Pt4SnS6 (R-3m) by r²SCAN+rVV10 -> B0 50 GPa